Simulation summary

Task: estimate the r2SCAN result for the (0001) face of AlB2-type gadolinium diboride (terminated by a half layer of Gd over 2 B).
Answer: work function φ 3.11 eV

Q: What does DD-RSH-CAM give for a Mg(In) center in BiInTeS2 in P2_1/m (remark: further charges may be stable)?
A: The E(1+/1−) - E_VBM is 0.36 eV and the E_CBM - E(1+/1−) is 1.28 eV.

Task: estimate the r²SCAN+rVV10 result for Cs(NH3)2Se in Cmcm.
Answer: interlayer distance in the bulk crystal 5.07 angstrom and minimum interlayer atom–atom distance 2.47 angstrom

Q: What does r²SCAN with HSE06 band edges give for barytocalcite barium calcium carbonate (remark: only lower bounds)?
A: The p-type pinning energy E_pin(p) − E_VBM is 0.45 eV and the n-type Fermi-level limit below the conduction band edge is 2.19 eV.